Formula & Symmetry & System & Method & Remark & Result \\
\hline
Cl-covered Si$_{0.5}$Ge$_{0.5}$(100) surface (2×1, 1 Cl on each dimer atom) & - & etch step (*Ge)2SiCl2 + Cl2(g) → (*Ge)SiCl3 + *GeCl (Cl2 breaking the Si-Ge back bond; once the site has reacted with 1 Cl2), Si site with initial bond lengths Si-Cl 2.03, 2.09 Å and Si-Ge 2.37, 2.43 Å, breaking the 2.43 Å bond, 1.22 nm² cell & r2SCAN+rVV10 & this method missed its lab check on barriers; a lower path may exist; includes the strain of a crowded layer; one random arrangement of the alloy & E(TS) − E(adsorbed reactants) 0.51 eV; ΔE$_{TS}$ vs. isolated reactants 0.27 eV; reverse barrier 2.59 eV; overall activation energy (maximum energy increase from any state to any subsequent state) 0.51 eV \\
regular Si–N bond in the interfacial region of Si$_{3}$N$_{4}$ on Si(001) & - & 1.7 Å into the amorphous Si3N4 from interface 2, total charge 0, reaction: among the atoms of Si-N + H2, a step that breaks H-H and forms Si-H and N-H & RPBE & one path at one site in one model; not checked against measurements & energy of the final state relative to the initial state 1.09 eV \\
oxygen interstitial close to the amorphous Al$_{2}$O$_{3}$/amorphous InGa$_{3}$Zn$_{2}$O$_{8}$ interface & - & in a-Al$_{2}$O$_{3}$ 0.2 Å from interface 1, nearest neighbours 1 Ga + 1 O when q = +1, 2 Ga + 1 Zn when q = -2 & HSE06 & one site in one model; a metastable level; its depth differs with its charge; this method missed its lab check; includes rebonding & mass-weighted distortion ΔQ (0/-1) 16.2 amu^½ Å \\
diffusion of the pair of substitutional As and a vacancy on Si sites along the coincidence interface of tetragonal MoSi2(110) with Ti-terminated TiN(111) & - & matched at 4:9 surface cells, rotated by 0.1°, TiN strained by 0.9% and 0.6% & r2SCAN & this method missed its lab check; an idealized interface & migration barrier along [$\bar{1}$11] 2.51 eV; migration activation energy in-plane, at right angles to [$\bar{1}$11] 2.51 eV; minimum migration barrier over directions, relative to the bulk value 1.60 eV; migration barrier in the easiest direction minus the bulk's, plus the segregation energy 0.30 eV \\
wurtzite GaN & P6$_{3}$mc & rhodium interstitial (Rh$_{\mathrm{i}}$), charge +2, spin 1/2, about Cs symmetry, nucleus: Ga with 4 N at 1.94 Å, 4.19 Å from the atom with the most spin & r2SCAN on HSE06 geometries & - & C$_{Q}$(⁶⁹Ga) 11.4 MHz; Voronoi spin population of the atom 0.027 electrons \\
SiMe3(NMe2) adsorbed on α-cristobalite SiO2(101) with 4.9 Cl per nm² & - & coverage 0.61 per nm², intact & r2SCAN+rVV10 & not checked against measurements & binding energy to the surface (negative if bound) -0.41 eV \\
monoclinic As$_{2}$Se$_{3}$ & - & gold substituting for arsenic (Au$_{\mathrm{As}}$), 4e site, 3-fold Se coordination, ⟨d⟩ = 2.43 Å & r2SCAN+rVV10 with HSE06 band edges & spin-orbit coupling matters here, and is left out; less sure for a partly filled d or f shell; a lower state may be missing; a charge may not be stable & transition level ε(+/0) measured from the VBM 0.33 eV; transition level ε(+/0) measured down from the CBM 1.67 eV \\
α-CaF$_{2}$ & - & hydrogen interstitial (H$_{\mathrm{i}}$), μ$_{tot}$(q = +1) = 0 μB, μ$_{tot}$(q = 0) = 1 μB & r2SCAN & one charge is never the lowest (negative U); one vibration describes it poorly; such values missed their lab check & Huang–Rhys factor in charge state +1, starting from the geometry of charge state 0 80; ħω_eff, charge state q = +1, along the +1/0 configuration coordinate 69 meV; ħω_eff, charge state q = 0, along the +1/0 configuration coordinate 41 meV \\
atomic H adsorbed on Al/Ir-terminated IrAl(110) precovered with 11.7 H per nm² & - & 1.02 nm² cell & rev-vdW-DF2 & - & closest H(ads)–Ir(surf) contact 1.63 Å \\
the aqueous cleavage of the Si-Si bond of SiHF-Si on an edge of a ten-atom cage cut from silicon and capped with H, as on a (100) face (a cluster model of silicon) by water (helped by H3PO4) & - & 3 further explicit waters, etchant at 1 mol/L, associative path & r2SCAN-D4/SMD//B3LYP-D4 & this method missed its lab check & product-complex free energy at 25 °C, referenced to the free reactants -47.1 kJ/mol \\
Cu on Si's site with added H near the interface of SiO2 on Si(001) & - & 3.6 Å into the Si from interface 1 & HSE06 & one site in one model; not checked against measurements & E$_{b}$ (positive if bound) vs. H_i at a depth of 7.1 Å in Si, at E$_{F}$ = E$_{v}$(Si) 1.47 eV; BE vs. interstitial H at depth 7.1 Å in Si (E$_{F}$ at Si midgap, positive = bound) 1.77 eV; BE vs. interstitial H at depth 7.1 Å in Si (E$_{F}$ at Si CB edge, positive = bound) 1.59 eV \\
amorphous In-Zn oxide (In:Zn = 2:1) & - & O atom (neighbours In at 2.09 Å (which has 5 O), In at 2.13 Å (6 O), In at 2.22 Å (6 O), In at 2.23 Å (6 O)), defect-free, quenched sample 2, 1 eV broadening, energy scale calibrated to ZnO's measured peak & r2SCAN with a full core hole & such values missed their lab check; a learned potential made the glass & O K-edge absorption onset at a cross section of 0.25 Mb 531.98 eV; spectral centroid E$_{c}$ of the oxygen K-edge absorption in the range 528 to 548 eV 538.24 eV; O K-edge XAS peak position (1st of 2 peaks) 533.6 eV; O K-edge NEXAFS peak energy (2nd peak out of 2) 538.7 eV \\